## bare CoSi2(111), ending in a Si-Co-Si trilayer, surface Co atom (bonded to 7 Si, and to Al of the adsorbate; 0.6 Å below the adsorbate-free surface's top heavy atom) beside intact adsorbed Al(NMe2)3, coverage 0.91 per nm²
PBEsol ΔSCF on r2SCAN+rVV10 geometries results
remark: its lab check passed, but had no case like this
XPS chemical shift of Co 2p3/2 from the substrate component: 0.02 eV

## p(2×2)-O/Ir(111) (0.25 ML, fcc hollow), Co atom (bonded to 7 C, and to Ir of the surface) of intact adsorbed CoCp(CO)2, adsorbed at a surface density of 0.98 × 10¹⁴ per cm²
r2SCAN ΔSCF on r2SCAN+rVV10 geometries results
remark: not checked against measurements; at best metastable, as a reacted form is lower; a bond of the surface opens; less sure for a transition metal in a compound
core-level Co 2p3/2 binding-energy shift (relative to Co bonded to 7 C in gaseous CoCp(CO)2, after adding the adsorbate-free surface's work function): -1.81 eV
initial-state part of the Co 2p3/2 shift (relative to Co bonded to 7 C in gaseous CoCp(CO)2, after adding the adsorbate-free surface's work function): 1.50 eV
final-state (screening) part of the Co 2p3/2 shift (relative to Co bonded to 7 C in gaseous CoCp(CO)2, after adding the adsorbate-free surface's work function): -3.31 eV

## Mo(110)-(2×1)-O (θ = 1/2, 3-fold hollow sites), Co atom (in C12H10Co2O6; bonded to 4 C and Co, and to 2 Mo of the surface) of reacted dicobalt hexacarbonyl tert-butylacetylene (rearranged), adsorbed at a surface density of 0.55 × 10¹⁴ per cm²
RPBE ΔSCF on r2SCAN+rVV10 geometries results
remark: not checked against measurements; other products may be lower; less sure for a transition metal in a compound
core-level Co 2p3/2 binding-energy shift (relative to Co bonded to 5 C and Co in gaseous CCTBA, after adding the adsorbate-free surface's work function): -1.99 eV

## bare Co(0001), surface Co atom (bonded to 9 Co, and to F of the adsorbate; 0.1 Å above the adsorbate-free surface's top heavy atom; one of 6 alike) beside intact adsorbed WF6, coverage 1.19 per nm²
r2SCAN ΔSCF on r2SCAN+rVV10 geometries results
remark: its lab check passed, but had no case like this; partly dissociated, with a bond stretched by over 18%; about the mean of a spin-split line
XPS chemical shift of Co 2p3/2 from the substrate component: -0.11 eV
Co 2p3/2 core-level shift excluding final-state screening, relative to the same line of the substrate: -0.16 eV
final-state contribution to the Co 2p3/2 core-level shift relative to the substrate peak: 0.05 eV

## clean Pt(111) surface, Co atom (in C11H10Co2O5; bonded to 4 C, and to 2 Pt of the surface) of the adsorbed product of the step CCTBA → CO* + C11H10Co2O5* (CCTBA dissociates at its Co-C bond), adsorbed at a surface density of 0.94 × 10¹⁴ per cm²
RPBE ΔSCF on r2SCAN+rVV10 geometries results
remark: not checked against measurements; the program warned about the relaxation's electronic state; the product may have lower forms; less sure for a transition metal in a compound
core-level Co 2p3/2 binding-energy shift (relative to Co bonded to 5 C and Co in gaseous CCTBA, after adding the adsorbate-free surface's work function): -2.29 eV